DFT results

ordered Sr0.5Ca0.5O (space group R-3m), biaxial ε∥ = -1%, (0001) plane / r²SCANh / calculated lowest direct bandgap: 4.953 eV
C8H12O4 (space group P-1) / DFT-LDA (remark: doubtful) / directionally averaged hole effective mass (harmonic mean): 2.449 m_0
B2 NiTi, P = 8 GPa / r2SCAN meta-GGA (remark: doubtful: two programs disagree under PBEsol) / real part of the complex refractive index at 589 nm: 2.636
Sc3Ru2Ga (space group P4/mmm), biaxial ε∥ = -1%, (001) plane / MACE-MPA-0 (machine-learned potential) / strain energy Es: 2.439 meV atom⁻¹ / avg. in-plane stress (+ = tension): -2.285 GPa
YScO4 (space group Cm), biaxial ε∥ = -1%, (001) plane / rSCAN / electron effective mass m*: 1.54 m_0
K2PdS2 (space group Cmc21) / DFT (PBEsol) (remark: doubtful) / directionally averaged hole effective mass (harmonic mean): 1.454 m_0
PtNi7 (space group P-6m2) / r2SCAN meta-GGA / DOS near EF (about ±0.2 eV): 1.417 states/eV per atom / spin polarization around the Fermi energy: -78.94 % / maximum atom-resolved spin moment: 0.816 μ_B / orbital moment of the most magnetic element: 0.048 μ_B
tetragonal BiOBr (space group P4/nmm), -4.5% biaxial strain in the (001) plane / r²SCAN+D3(BJ) / directionally averaged hole effective mass (harmonic mean): 1.109 m_0 / median optical transition energy E_med: 6.228 eV / strain energy Es: 44.22 meV atom⁻¹ / avg. in-plane stress (+ = tension): -7.692 GPa